First-principles data

We ran DFT (r2SCAN) on AgPtZr4 (P4/mmm, No. 123) and found that its V/N is 21 Å³ per atom.
When BiSrBaAt (R3m, No. 160) is calculated with hybrid DFT (HSE06), the calculated Eg is 1.4 eV.
When C10H8O6Zn (C2/c) is calculated with r2SCAN+SOC, the band gap Eg including spin-orbit coupling (r2SCAN) is 2.62 eV.
We ran DFT (r2SCAN) on Ni16Ti7Sc6 (Fm-3m, No. 225) and found that its 450 nm reflectance is 50 %, its 550 nm reflectance is 54 %, its 633 nm reflectance is 57 % and its 650 nm reflectance is 56 %.
We ran DFT (r2SCAN) on La6PdZn5 (Cmmm) and found that its spectral position of the reflectivity minimum is 650 nm and its R_min at the reflectivity dip is 57 %.
We ran DFT (r2SCAN) on NiY2La (Pnma, No. 62) and found that its shear modulus is 21.5 GPa, its Young's modulus is 55.9 GPa, its Poisson's ratio (μ) is 0.30, its volumetric mass density is 5.54 g/cm^3, its bulk modulus of elasticity is 45.9 GPa and its universal anisotropy factor AU is 0.15.
When Al3In3Y2 (Pmmm, No. 47) is calculated with DFT (r2SCAN), the width of the hyperbolic frequency range is 0.00 eV and the average interband contribution to Im(ε) in the 800–2500 nm range is 21.
When In2Mg15Sr2 (R-3m, No. 166) is calculated with DFT (r2SCAN), the maximum ρλ over the transport axes is 30.0 ×10⁻¹⁶ Ω m².
When ScBaSi (P4/nmm, No. 129) is calculated with DFT (r2SCAN), the density of states at the Fermi energy is 0.44 per eV per atom.
When InMgBa (Imm2, No. 44) is calculated with DFT (r2SCAN), the plasma frequency is 2.42 eV, the Fermi-surface rms average of vF is 3.63 ×10⁵ m/s, the product of resistivity and mean free path is 35.5 ×10⁻¹⁶ Ω m², the ħω_p,min is 2.10 eV, the max. plasma freq. is 2.74 eV and the ρ × λ (best axis) is 29.5 ×10⁻¹⁶ Ω m².
When GaN (P42/mnm, No. 136) is calculated with DFT (r2SCAN), the nearest-neighbour Ga–N distance is 1.92 angstrom.
We ran r2SCAN+rVV10 shifted to the HSE06 gap on C15H17N3O4S (P21, No. 4) and found that its lowest photon energy with direct absorption coefficient α_dir ≥ 1 μm⁻¹ is 3.91 eV, its calculated offset of the absorption onset above the band gap is 0.01 eV, its lowest photon energy with direct absorption coefficient α_dir ≥ 10 μm⁻¹ is 5.16 eV, its direct-transition absorption coefficient α(589 nm) is 0.00 per μm and its ideal solar cell efficiency η (thickness L = 0.5 μm, direct absorption) is 0.1 %.
When Hf3ZrAs2P2 (P3m1) is calculated with DFT (r2SCAN), the EFG tensor eigenvalue Vzz for Zr is -2.68 ×10²¹ V/m², the Zr quadrupolar asymmetry parameter ηQ is 0.00, the size of the Zr NMR quadrupolar coupling CQ is 11.4 MHz and the Zr NQR frequency ν_NQR (highest line) is 3.43 MHz.
We ran DFT (r2SCAN) on Sr3PdZn2 (Pnma) and found that its V/N is 31 Å³ per atom.
We ran r2SCAN+rVV10 shifted to the HSE06 gap on C9H17NO4 (P21) and found that its static index of refraction (electronic only) is 1.59, its electronic part of the relative permittivity (εel) is 2.53, its real refractive index (589 nm) is 1.60, its Δn(λ → ∞) is 0.007, its Δn at 589 nm is 0.007 and its Abbe's number is 73.
We ran DFT (r2SCAN) on NiAu5Zn4 (P4/mmm) and found that its 450 nm reflectance is 57 %, its 550 nm reflectance is 74 %, its 633 nm reflectance is 77 % and its 650 nm reflectance is 78 %.